r2SCAN+rVV10 gives monoclinic (P21/c) Hf0.5Zr0.5O2 with Er on 6.25% of the cation sites and compensating vacancies on 1.56% of the O sites (stress-free, one quasi-random Hf15Zr15Er2O63 cell) an average effective coordination number of Er of 6.8, an average bond distance of Er to its bonded neighbors of 2.259 Å, an average effective coordination number of Hf of 6.6, an average bond distance of Hf to its bonded neighbors of 2.123 Å, an average effective coordination number of Zr of 6.6 and an average bond distance of Zr to its bonded neighbors of 2.137 Å.
r2SCAN+rVV10 predicts that HfO₂:Er (Pca2₁, 6.25% cation-site substitution, 1.56% of O sites vacant for charge balance) ((111) film at -2% biaxial strain, one quasi-random Hf30Er2O63 cell) has an average effective coordination number of Er of 6.4, an average bond distance of Er to its bonded neighbors of 2.229 Å, an average effective coordination number of Hf of 6.7, an average bond distance of Hf to its bonded neighbors of 2.115 Å, an average effective coordination number of O of 3.4 and an average bond distance of O to its bonded neighbors of 2.119 Å.
r2SCAN+rVV10 predicts that the P21/c monoclinic phase of Hf₀.₅Zr₀.₅O₂ with Er dopants at 6.25% of cation sites and charge-neutralizing O vacancies at 1.56% of sites (clamped to the polar phase's (001) plane at -2% biaxial strain, in its own lowest orientation, one quasi-random Hf15Zr15Er2O63 cell) has an average effective coordination number of Er of 6.7, an average bond distance of Er to its bonded neighbors of 2.237 Å, an average effective coordination number of Hf of 6.5, an average bond distance of Hf to its bonded neighbors of 2.104 Å, an average effective coordination number of Zr of 6.5 and an average bond distance of Zr to its bonded neighbors of 2.118 Å.
r2SCAN+rVV10 gives erbium-doped ZrO₂, antipolar orthorhombic phase (Pbca), 6.25% of cation sites doped, 1.56% of oxygen sites vacant as compensation (stress-free, one quasi-random Zr30Er2O63 cell) an average effective coordination number of Er of 6.4, an average bond distance of Er to its bonded neighbors of 2.249 Å, an average effective coordination number of Zr of 6.7, an average bond distance of Zr to its bonded neighbors of 2.147 Å, an average effective coordination number of O of 3.4 and an average bond distance of O to its bonded neighbors of 2.150 Å.
r2SCAN+rVV10 predicts that ZrO₂:Er (Pca2₁, 12.5% cation-site substitution, 3.12% of O sites vacant for charge balance) (stress-free, one quasi-random Zr28Er4O62 cell) (remark: a more distorted form of the stress-free polar phase is lower) has an average effective coordination number of Er of 6.8, an average bond distance of Er to its bonded neighbors of 2.287 Å, an average effective coordination number of Zr of 6.5, an average bond distance of Zr to its bonded neighbors of 2.137 Å, an average effective coordination number of O of 3.3 and an average bond distance of O to its bonded neighbors of 2.148 Å.
r2SCAN+rVV10 gives Hf₀.₅Zr₀.₅O₂ in the tetragonal P42/nmc structure with Er replacing 12.5% of the cations, charge-balanced by vacancies on 3.12% of the O sites (stress-free, one quasi-random Hf14Zr14Er4O62 cell) an average effective coordination number of Er of 7.5, an average bond distance of Er to its bonded neighbors of 2.305 Å, an average effective coordination number of Hf of 6.7, an average bond distance of Hf to its bonded neighbors of 2.138 Å, an average effective coordination number of Zr of 6.9 and an average bond distance of Zr to its bonded neighbors of 2.158 Å.
r2SCAN+rVV10 predicts that ZrO₂ in the tetragonal P42/nmc structure with Er replacing 6.25% of the cations, charge-balanced by vacancies on 1.56% of the O sites (clamped to the polar phase's (111) plane at +2% biaxial strain, in its own lowest orientation, one quasi-random Zr30Er2O63 cell) (remark: the tetragonal cell is distorted, and is tetragonal only on average) has an average effective coordination number of Er of 7.6, an average bond distance of Er to its bonded neighbors of 2.320 Å, an average effective coordination number of Zr of 6.4, an average bond distance of Zr to its bonded neighbors of 2.147 Å, an average effective coordination number of O of 3.3 and an average bond distance of O to its bonded neighbors of 2.157 Å.